Computed values

ordered Bi₂Te₁.₅Se₁.₅ (space group Cm) was studied in HSE06, where its theoretical band gap E_g equals 0.66 eV.
Ta₂RhSi₂ (space group C2/m) was studied in r2SCAN, where its real relative permittivity (n² − k²) at 633 nm equals 6.1 and its ε_2 at 633 nm equals 22.